First-principles data

When the (11$\bar{2}$0) hexagonal VB$_{2}$ surface (4.5 Å thick film) is calculated with GGA-PBE, the avg. NN distance r$_{NN}$ is 1.898 angstrom, the separation of the film's two opposite outermost atomic planes is 3.018 angstrom and the shortest interatomic distance d$_{min}$ is 1.709 angstrom.